DFT results

A substitutional N impurity at the O site (N_O) (site 6 of 8) in W2TiMoO8 (Cm, monoclinic) (6.25% N doping) was studied in PBEsol, where its density of states N(E) averaged over approximately EF ± 0.4 eV equals 0.235 states/eV per atom.